DFT results

At the optB88-vdW level, MnP-type nickel monosilicide shows a change in equilibrium volume relative to rev-vdW-DF2 of 1.6 %. At the DFT (LDA) level, a stack of α-In2Se3-type Ga2Se3 (fourfold side down), α-In2Se3-type Ga2Se3 (fourfold side down) and α-In2Se3-type Ga2Se3 (fourfold side up) (bottom to top) in AbBcA BaAcB AcBbA stacking (sites lettered from the bottom, anions in capitals) (remark: not checked against measurements; rough, as the gap is nearly or fully closed) shows a potential step (top vacuum minus bottom vacuum) of -886.8 mV and an out-of-plane 2D polarization (positive upward) of -7.852 pC/m. At the LAK on r2SCAN geometries level, an O atom (bonded to 1 Ga and 2 Zn; 3.48 Å from the defect) at interstitial H (charge +1; as a hydroxyl; nearest metals Zn at 2.4 Å, Ga at 2.5 Å, In at 2.7 Å, Zn at 2.8 Å and Ga at 3.1 Å) in amorphous In-Ga-Zn oxide (In:Ga:Zn = 2:1:1) (remark: such values missed their lab check; a learned potential made the glass) shows a ¹⁷O NMR quadrupolar coupling parameter C_Q of 4.13 MHz. At the r2SCAN+rVV10 level, H₂ on fluorinated m-HfO₂(001) (7.6 bridging F/nm²) (coverage 0.95 per nm², intact) (remark: one of several forms of this termination; the surface is metastable, as it has a lower form) shows a surface deformation energy of 0.02 eV, an adsorbate deformation energy of 0.00 eV, an adsorbate-surface interaction energy relative to the deformed fragments of -0.24 eV, a nonlocal dispersion contribution to the adsorption energy of -0.06 eV, a ΔZPE_ads of 0.12 eV and a highest harmonic ν̃ of the adsorbate of 4245 cm-1. At the DFT-PBEsol level, molybdenum incorporated on the cobalt sublattice in fluorite-type cobalt disilicide (No. 225) (remark: not checked against measurements) shows a change in defect formation energy at -1.5% volumetric strain under hydrostatic deformation of 179 meV, a change in defect formation energy at +1.5% volumetric strain under hydrostatic deformation of -174 meV, a formation energy shift under -2% in-plane biaxial strain on (001), energetically preferred orientation of -18 meV, a formation energy shift under +2% in-plane biaxial strain on (001), energetically preferred orientation of -542 meV, a strain-induced shift in formation energy for the lowest-energy defect orientation, uniaxial stress along [100], -1% strain of -93 meV and a strain-induced shift in formation energy for the lowest-energy defect orientation, uniaxial stress along [100], +1% strain of -88 meV. According to RPBE//r2SCAN+rVV10, the etch step *NH + HCl(g) → Cl (on 1 Al) + *NH-H (HCl splitting its H-Cl bond; once the site has reacted with 1 HCl) on bare AlN(10-10) slab (0.93 nm² cell) (remark: not checked against measurements) has an E(TS) − E(adsorbed reactants) of 0.36 eV, a TS energy relative to isolated reactants of 0.19 eV and an E_a,rev of 1.90 eV. According to LAK on r2SCAN geometries, an O atom (bonded to 3 Ga; to 2 Ga and 1 Zn without the defect; 2.01 Å from the defect) at an O vacancy (charge +2; the missing O was bonded to 1 Ga and 2 Zn; nearest metals Ga at 2.0 Å, Ga at 3.0 Å, Zn at 3.0 Å, Zn at 3.0 Å and Ga at 3.1 Å) in amorphous InGaZnO₄ quenched at 270 K/ps (remark: such values missed their lab check; a learned potential made the glass; includes a lasting rearrangement of the glass) has a ¹⁷O NMR quadrupolar coupling parameter C_Q of 5.57 MHz. At the LAK level, tetragonal Cd₄Pt₂Ba (No. 136) (r2SCAN structure) shows a Sharvin conductance per unit area through the (001) plane of 0.471 ×10¹⁵ S/m², a Sharvin conductance per unit area through the (100) plane of 0.359 ×10¹⁵ S/m², a Sharvin conductance per unit area through the (110) plane of 0.371 ×10¹⁵ S/m², a Sharvin conductance per unit area through the (101) plane of 0.476 ×10¹⁵ S/m² and a Sharvin conductance per unit area through the (111) plane of 0.468 ×10¹⁵ S/m². At the DFT (LDA) level, an antiparallel bilayer of InSe in AbbA CbbC stacking (sites lettered from the bottom, anions in capitals) (remark: not checked against measurements) shows an absolute VBM position (referenced to the vacuum above) of -5.750 eV and a conduction band edge with respect to the vacuum level above the slab of -4.734 eV. According to ωB97M-V/SMD//B3LYP-D4, Si–O bond cleavage by H₃PO₄ in the low-k organosilicate cluster model Si(OSiH₃)₂(CH₃)-OSiH₃ in aqueous solution (3 further explicit waters, etchant at 1 mol/L, associative path) (remark: this method missed its lab check; in ωB97M-V/SMD it lies below a neighboring minimum, so is no barrier from that side) has a ΔG of TS1 for Si-O bond formation at 25 °C with respect to the separate reactants of 79.5 kJ/mol. At the r2SCAN + T-matrix and Boltzmann transport level, phosphorus incorporated on the silicon sublattice in zincblende carborundum (charge +1, no free-carrier scattering, 1e20 defects/cm³) (remark: this method missed its lab check on dopants that give free carriers; the defect's scattering is probably a little low) shows a lattice thermal conductivity κ_L at 300 K including only the force-constant perturbation of the defect of 476 W m⁻¹ K⁻¹. At the ωB97M-V/SMD//B3LYP-D4 level, the breaking of the Si–N bond by aqueous HF plus H₃O⁺ in a Si(OSiH₃)₂(NH₂)-NHSiH₃ cluster representing silicon oxynitride (3 further explicit waters, etchant at 1 mol/L, its parts already together, an alternative to the lowest path found, associative path) (remark: this method missed its lab check; ωB97M-V's Si-N barriers are far below those from measured etch rates) shows an activation free energy at 25 °C (largest rise from the reactants or any earlier minimum) of 50.4 kJ/mol. At the rev-vdW-DF2//r2SCAN+rVV10 level, the reaction HF(g) → HF(surface, split or whole) on rearranged form of amorphous Al2O3 with F, after adsorbing 7.2 HF per nm² (1.11 nm² cell) (remark: not checked against measurements; a rebuilt layer, which a real surface needn't reach; one patch of a glass that a learned potential made) shows an integral reaction energy at this coverage, averaged from zero coverage of -1.19 eV and a mean differential reaction energy over the coverage step from 5.4 per nm² to this coverage of -1.10 eV. At the LAK on r2SCAN geometries level, an O vacancy (charge +1; the missing O was bonded to 4 In; nearest metals In at 2.0 Å, In at 2.3 Å, In at 2.6 Å, In at 3.4 Å and In at 3.9 Å) in amorphous InGaO_x (In/Ga = 3/1) (remark: not checked against measurements; a learned potential made the glass; it may ionize in a larger cell; this form is never the stable one in HSE06) shows a standard deviation σ of the entire In, Ga and H hyperfine pattern in ESR of 212.9 mT, an rms EPR linewidth ΔB_rms (whole pattern, In, Ga and H hyperfine structure, top-contributing nucleus left out) of 56.0 mT and a spin participation number divided by the number of atoms in the cell (N ≈ 180) of 0.056. According to r2SCAN+rVV10, a t-Hf₀.₅Zr₀.₅O₂ (001) slab in vacuum (P42/nmc, 6 cation layers) (indexed on a 3.6 × 3.6 × 5.2 Å cell, Hf and Zr in alternate planes, with 4 H2O taken up on each face per 26 Å² cell) (remark: not checked against measurements; the film left that phase as it relaxed, and what it became depends on the search) has an average bond length in cation layer 1 from the surface (averaged over both surfaces) of 2.135 Å, an average bond length in cation layer 2 from the surface (averaged over both surfaces) of 2.139 Å and an average bond length in cation layer 3 from the surface (averaged over both surfaces) of 2.139 Å. At the CCSD(T)//ωB97X-D3(BJ) level, the gas-phase ion-pair formation e⁻ + Zn(NHtBu) → Zn⁺ + NHtBu⁻ + e⁻ (remark: not checked against measurements) shows a thermochemical threshold at 0 K of 9.51 eV. At the ωB97X-D3(BJ) level, gaseous RuOF3 (name: trifluorooxoruthenium) shows a largest fluorine–ruthenium–oxygen bond angle of 122 degrees. According to r2SCAN+rVV10//rev-vdW-DF2, the reaction Ru(Me-amd)2(CO)2* → Ru(Me-amd)(CO)2* + Me-amd* on Al-terminated RuAl(100) (Me-amd: N,N'-dimethylacetamidinate) (remark: this method puts whole depositions too far uphill) has a ΔE of reaction with adsorbates at infinite separation of -3.81 eV. At the DFT-r2SCAN level, tetragonal moly disilicide (No. 139) (C11b structure, in tension along [101], other stresses relaxed) shows a lowest normal-mode frequency of a small supercell at tensile strain ε = 7.5% (centre-of-mass translations omitted, negative for an unstable mode) of 3.86 THz and a lowest normal-mode frequency of a small supercell at tensile strain ε = 10% (centre-of-mass translations omitted, negative for an unstable mode) of 2.45 THz. At the scalar-relativistic LDA level, a neutral W atom interacting with a neutral Pb atom in vacuum (lowest electronic state found, head-on collision, by centre-of-mass energy) (remark: not checked against measurements; lacks spin-orbit coupling, which matters here) shows a distance of closest approach at 1 eV of 2.032 Å, a distance of closest approach at 3 eV of 1.951 Å, a distance of closest approach at 10 eV of 1.784 Å, a distance of closest approach at 30 eV of 1.562 Å and a distance of closest approach at 100 eV of 1.285 Å. According to harmonic transition-state theory on optB88-vdW//rev-vdW-DF2, CH₃OH(ads) → CH₃O(ads) + H(ads) on Mo(110) at a PhEt precoverage of 1.7 nm⁻² (1.75 nm² cell, PhEt: ethylbenzene) (remark: the same calculation in rev-vdW-DF2 missed its lab check on clean surfaces' barriers; the search may have missed a lower arrangement of the layer; any barrier to entering the layer is left out) has a log10 of the reactive sticking coefficient at 300 °C, neglecting site blocking by the layer of 0.0. According to HSE06 on r2SCAN geometries, a Ga atom (with a share of the trapped electrons; neighbours O at 1.88, 1.94, 1.95 and 2.14 Å; nearest metal In at 2.80 Å; 1.66 Å from the defect) at an O vacancy (charge 0; the missing O was bonded to 1 In, 1 Ga and 2 Zn; nearest metals Ga at 1.7 Å, In at 1.9 Å, Zn at 2.0 Å, Zn at 2.6 Å and Ga at 2.8 Å) in amorphous indium gallium zinc oxide with an atomic ratio of In:Ga:Zn = 2:1:3 (remark: such values missed their lab check; a learned potential made the glass; it may ionize in a larger cell) has a ⁷¹Ga QCC (C_Q) of -12.6 MHz and an asymmetry η_Q of the quadrupole coupling tensor of 0.46. At the optB86b-vdW level, AbA-BcB-CbC-BaB-stacked 4-layer MoSe₂ (sites lettered from the bottom, anions in capitals) (remark: not checked against measurements) shows a change in average atomic-site electrostatic potential from layer 1 to layer 2 (numbered from the bottom up) of -41.4 mV, a change in average atomic-site electrostatic potential from layer 2 to layer 3 (numbered from the bottom up) of -2.4 mV and a change in average atomic-site electrostatic potential from layer 3 to layer 4 (numbered from the bottom up) of -58.6 mV. According to RPBE//rev-vdW-DF2, an adlayer of NH3 on Ru/Si-terminated CsCl-type RuSi(110) (0.97 nm² cell) (remark: not checked against measurements; at best metastable in rev-vdW-DF2) has an E_ads per adsorbate at 7.2 nm⁻² (average, negative = bound) of 0.06 eV.